Q: What does LAK on r2SCAN geometries give for an O atom (bonded to 1 In and 2 Zn; 2.89 Å from the defect) at an O vacancy holding one H (charge +1; as H on metal; the missing O was bonded to 3 In and 1 Zn; nearest metals In at 2.1 Å, Zn at 2.4 Å, In at 2.6 Å, In at 2.7 Å and In at 3.0 Å) in amorphous In-Zn-O with In:Zn = 2:1 (remark: such values missed their lab check; a learned potential made the glass; includes a lasting rearrangement of the glass)?
A: The quadrupole coupling C_Q of ¹⁷O is 2.07 MHz.

Q: What does r2SCAN meta-GGA give for an O atom (bonded to 1 In and 2 Zn at 1.85 to 2.06 Å) in amorphous In-Zn oxide (In:Zn = 1:3) (defect-free, quenched sample 6) (remark: such values missed their lab check; a learned potential made the glass)?
A: The quadrupole coupling C_Q of ¹⁷O is 4.84 MHz and the field-gradient asymmetry η is 0.21.

Q: What does r2SCAN meta-GGA give for an O atom (bonded to 2 In, 1 Ga and 1 Zn; to 1 In, 1 Ga and 1 Zn without the defect; 3.20 Å from the defect) at an O vacancy (charge 0; the missing O was bonded to 1 In, 1 Ga and 2 Zn; nearest metals Ga at 1.3 Å, Zn at 1.8 Å, Zn at 1.9 Å, In at 2.4 Å and In at 3.3 Å) in amorphous InGaZnO_x (In/Ga/Zn molar ratio 2/3/1) (remark: such values missed their lab check; a learned potential made the glass)?
A: The quadrupole coupling C_Q of ¹⁷O is 3.54 MHz and the field-gradient asymmetry η is 0.83.

Q: What does HSE06 on r2SCAN geometries give for an O atom (bonded to 2 In and 2 Zn; 2.74 Å from the defect) at an O vacancy holding one H (charge -1; as H on metal; the missing O was bonded to 4 Zn; nearest metals Zn at 1.8 Å, Zn at 1.8 Å, Zn at 2.0 Å, Zn at 2.1 Å and Zn at 2.9 Å) in amorphous In-Zn-O with In:Zn = 1:2 (remark: such values missed their lab check; a learned potential made the glass; it may ionize in a larger cell; metals trap two of the electrons, and in HSE06 such forms are almost never as stable as charge +1)?
A: The quadrupole coupling C_Q of ¹⁷O is 1.08 MHz.

Task: estimate the HSE06 on r2SCAN geometries result for an O atom (bonded to 2 In and 1 Zn at 1.97 to 2.18 Å) in amorphous InGaZnO_x (In/Ga/Zn molar ratio 2/1/3) (undefected host, quenched structure no. 5) (remark: such values missed their lab check; a learned potential made the glass).
Answer: quadrupole coupling C_Q of ¹⁷O 3.56 MHz

Task: estimate the r2SCAN meta-GGA result for an O atom (bonded to 3 Ga; 3.29 Å from the defect) at an O vacancy (charge 0; the missing O was bonded to 3 Ga; nearest metals Ga at 1.6 Å, Ga at 1.7 Å, Ga at 1.8 Å, Ga at 3.2 Å and Ga at 3.4 Å) in amorphous Ga2O3 (remark: such values missed their lab check; a learned potential made the glass).
Answer: quadrupole coupling C_Q of ¹⁷O 4.59 MHz and field-gradient asymmetry η 0.36

Task: estimate the HSE06 on r2SCAN geometries result for an O atom (bonded to 2 Ga and 1 Zn; 4.00 Å from the defect) at an O vacancy (charge +2; the missing O was bonded to 2 In, 1 Ga and 1 Zn; nearest metals Zn at 2.2 Å, Ga at 2.3 Å, In at 2.5 Å, In at 2.5 Å and Ga at 3.2 Å) in amorphous InGaZnO_x (In/Ga/Zn molar ratio 4/1/1) (remark: such values missed their lab check; a learned potential made the glass; includes a lasting rearrangement of the glass).
Answer: quadrupole coupling C_Q of ¹⁷O 5.22 MHz

Q: What does LAK on r2SCAN geometries give for an O atom (bonded to 2 In and 1 Ga; 2.65 Å from the defect) at interstitial H (charge -1; as H on metal; nearest metals Ga at 1.5 Å, In at 2.5 Å, Ga at 2.6 Å, Ga at 3.1 Å and In at 3.4 Å) in amorphous In-Ga-O with In:Ga = 2:1 (remark: such values missed their lab check; a learned potential made the glass; usually not the lowest form at this charge; includes a lasting rearrangement of the glass)?
A: The quadrupole coupling C_Q of ¹⁷O is 4.96 MHz.

Task: estimate the r2SCAN meta-GGA result for an O atom (bonded to 1 Ga and 3 Zn at 1.86 to 2.11 Å) in amorphous Ga-Zn-O with Ga:Zn = 1:2 (undefected host, quenched structure no. 5) (remark: such values missed their lab check; a learned potential made the glass; the sign means little, as η is near 1).
Answer: quadrupole coupling C_Q of ¹⁷O -2.18 MHz and field-gradient asymmetry η 0.98

Q: What does HSE06 on r2SCAN geometries give for an O atom (bonded to 2 Ga and 1 Zn; 2.68 Å from the defect) at an O vacancy with one H 2.8 Å away (charge -1; as H on metal; the missing O was bonded to 1 In, 1 Ga and 2 Zn; the metals nearest to the vacant site are Ga at 1.5 Å, In at 1.8 Å, Zn at 2.7 Å, Zn at 2.9 Å and Zn at 3.0 Å) in amorphous InGaZnO_x (In/Ga/Zn molar ratio 3/1/2) (remark: such values missed their lab check; a learned potential made the glass; it may ionize in a larger cell; metals trap two of the electrons, and in HSE06 such forms are almost never as stable as charge +1)?
A: The quadrupole coupling C_Q of ¹⁷O is 3.57 MHz.

Task: estimate the r2SCAN meta-GGA result for an O atom (of a hydroxyl; neighbours Zn at 2.03 Å (which has 4 O), Zn at 2.07 Å (5 O), In at 2.35 Å (6 O); H at 0.970 Å; 0.97 Å from the defect) at interstitial H (charge +1; as a hydroxyl; nearest metals In at 2.5 Å, Zn at 2.5 Å, Zn at 2.5 Å, Ga at 2.8 Å and Zn at 3.1 Å) in amorphous InGaZnO4 (remark: such values missed their lab check; a learned potential made the glass).
Answer: quadrupole coupling C_Q of ¹⁷O -6.01 MHz and field-gradient asymmetry η 0.33

Task: estimate the HSE06 on r2SCAN geometries result for an O atom (bonded to 3 Ga; 3.57 Å from the defect) at interstitial H (charge -1; as H on metal; nearest metals Ga at 1.6 Å, Ga at 2.3 Å, Ga at 2.4 Å, Ga at 2.8 Å and Ga at 3.0 Å) in amorphous In-Ga-O with In:Ga = 1:5 (remark: such values missed their lab check; a learned potential made the glass; usually not the lowest form at this charge).
Answer: quadrupole coupling C_Q of ¹⁷O 5.17 MHz

Q: What does HSE06 on r2SCAN geometries give for an O atom (bonded to 3 Ga; 3.88 Å from the defect) at an O vacancy holding two H (charge +2; as one H on metal and a hydroxyl; the missing O was bonded to 2 Ga and 1 Zn; nearest metals Ga at 1.8 Å, Ga at 2.1 Å, Zn at 2.5 Å, Ga at 2.9 Å and Ga at 3.1 Å) in amorphous Ga-Zn-O with Ga:Zn = 5:1 (remark: such values missed their lab check; a learned potential made the glass)?
A: The quadrupole coupling C_Q of ¹⁷O is -4.90 MHz.

Task: estimate the r2SCAN meta-GGA result for an O atom (bonded to 2 In and 1 Zn at 1.92 to 2.10 Å) in amorphous InGaZnO_x (In/Ga/Zn molar ratio 2/1/2) (undefected host, quenched structure no. 5) (remark: such values missed their lab check; a learned potential made the glass).
Answer: quadrupole coupling C_Q of ¹⁷O 5.27 MHz and field-gradient asymmetry η 0.86

Q: What does LAK on r2SCAN geometries give for an O atom (bonded to 3 In and 1 Ga; 3.09 Å from the defect) at interstitial H (charge -1; as a hydroxyl; nearest metals Ga at 2.5 Å, In at 2.5 Å, In at 2.7 Å, In at 2.7 Å and In at 2.8 Å) in amorphous In-Ga oxide (In:Ga = 1:1) (remark: such values missed their lab check; a learned potential made the glass; it may ionize in a larger cell; metals trap two of the electrons, and in HSE06 such forms are almost never as stable as charge +1; includes a lasting rearrangement of the glass)?
A: The quadrupole coupling C_Q of ¹⁷O is 3.37 MHz.

Q: What does HSE06 on r2SCAN geometries give for an O atom (bonded to 3 In and 1 Zn; 3.74 Å from the defect) at interstitial H (charge -1; as H on metal; nearest metals In at 1.8 Å, Zn at 1.9 Å, In at 2.8 Å, Zn at 2.9 Å and In at 2.9 Å) in amorphous In-Zn oxide (In:Zn = 5:1) (remark: such values missed their lab check; a learned potential made the glass; usually not the lowest form at this charge)?
A: The quadrupole coupling C_Q of ¹⁷O is -1.95 MHz.

Q: What does HSE06 on r2SCAN geometries give for an O atom (bonded to 1 In, 1 Ga and 2 Zn at 1.97 to 2.16 Å) in amorphous In-Ga-Zn oxide (In:Ga:Zn = 1:3:6) (defect-free, quenched sample 5) (remark: such values missed their lab check; a learned potential made the glass)?
A: The quadrupole coupling C_Q of ¹⁷O is 4.34 MHz.

Task: estimate the HSE06 on r2SCAN geometries result for an O atom (bonded to 1 In, 1 Ga and 2 Zn; 2.75 Å from the defect) at an O vacancy holding one H (charge -1; as H on metal; the missing O was bonded to 1 In, 2 Ga and 1 Zn; nearest metals Ga at 1.8 Å, In at 1.9 Å, Ga at 2.3 Å, Zn at 2.3 Å and Ga at 3.5 Å) in amorphous InGaZnO_x (In/Ga/Zn molar ratio 3/2/1) (remark: such values missed their lab check; a learned potential made the glass; metals trap two of the electrons, and in HSE06 such forms are almost never as stable as charge +1).
Answer: quadrupole coupling C_Q of ¹⁷O 2.79 MHz

Task: estimate the r2SCAN meta-GGA result for an O atom (neighbours Ga at 1.86 Å (which has 4 O), Zn at 1.96 Å (4 O), Zn at 2.04 Å (4 O), Zn at 2.05 Å (2 O); 2.43 Å from the defect) at an O vacancy with one H 2.6 Å away (charge -1; as H on metal; the missing O was bonded to 1 Ga and 2 Zn; the metals nearest to the vacant site are Zn at 1.4 Å, Zn at 1.5 Å, Zn at 1.8 Å, Ga at 2.5 Å and Zn at 2.9 Å) in amorphous Ga-Zn-O with Ga:Zn = 1:5 (remark: such values missed their lab check; a learned potential made the glass; it may ionize in a larger cell; metals trap two of the electrons, and in HSE06 such forms are almost never as stable as charge +1).
Answer: quadrupole coupling C_Q of ¹⁷O -2.57 MHz and field-gradient asymmetry η 0.43

Task: estimate the r2SCAN meta-GGA result for an O atom (bonded to 3 In and 1 Zn at 2.15 to 2.20 Å) in amorphous In-Zn-O with In:Zn = 1:1 (undefected host, quenched structure no. 6) (remark: such values missed their lab check; a learned potential made the glass; the sign means little, as η is near 1).
Answer: quadrupole coupling C_Q of ¹⁷O -3.57 MHz and field-gradient asymmetry η 0.96

Task: estimate the HSE06 on r2SCAN geometries result for an O atom (bonded to 1 In, 1 Ga and 1 Zn at 1.82 to 2.08 Å) in amorphous In-Ga-Zn oxide (In:Ga:Zn = 1:3:2) (defect-free, quenched sample 8) (remark: such values missed their lab check; a learned potential made the glass).
Answer: quadrupole coupling C_Q of ¹⁷O 4.61 MHz

Q: What does r2SCAN meta-GGA give for an O atom (bonded to 2 Ga and 1 Zn; 3.87 Å from the defect) at an O vacancy with one H 2.6 Å away (charge -1; as H on metal; the missing O was bonded to 3 Ga; the metals nearest to the vacant site are Ga at 1.4 Å, Ga at 1.6 Å, Ga at 2.2 Å, Ga at 3.4 Å and Zn at 3.4 Å) in amorphous Ga-Zn-O with Ga:Zn = 2:1 (remark: such values missed their lab check; a learned potential made the glass; metals trap two of the electrons)?
A: The quadrupole coupling C_Q of ¹⁷O is 5.13 MHz and the field-gradient asymmetry η is 0.42.

Q: What does HSE06 on r2SCAN geometries give for an O atom (bonded to 1 In, 1 Ga and 1 Zn; 3.69 Å from the defect) at interstitial H (charge +1; as a hydroxyl; nearest metals Ga at 2.3 Å, In at 2.5 Å, In at 2.5 Å, Ga at 2.6 Å and Ga at 2.8 Å) in amorphous In-Ga-Zn oxide (In:Ga:Zn = 1:4:1) (remark: such values missed their lab check; a learned potential made the glass)?
A: The quadrupole coupling C_Q of ¹⁷O is 5.03 MHz.

Q: What does LAK on r2SCAN geometries give for an O atom (bonded to 4 Zn; 2.96 Å from the defect) at interstitial H (charge -1; as H on metal; nearest metals Zn at 1.6 Å, Zn at 1.8 Å, Zn at 2.2 Å, Zn at 3.3 Å and Zn at 3.3 Å) in amorphous In-Zn-O with In:Zn = 1:5 (remark: such values missed their lab check; a learned potential made the glass; usually not the lowest form at this charge; includes a lasting rearrangement of the glass)?
A: The quadrupole coupling C_Q of ¹⁷O is -3.58 MHz.